Crystal  Symmetry  Functional  Number of 5d electrons per lanthanum atom in filled states  Barycentre of the filled part of the La 5d band referenced to the Fermi energy [eV]  Number of 4f electrons per lanthanum atom in filled states  Barycentre of the filled part of the La 4f band referenced to the Fermi energy [eV]  Number of 3d electrons per copper atom in filled states  Barycentre of the filled part of the Cu 3d band referenced to the Fermi energy [eV]
LaMg3Cu8  R3m  r²SCAN  3.1  -2.53  0.2  -2.15  9.8  -3.19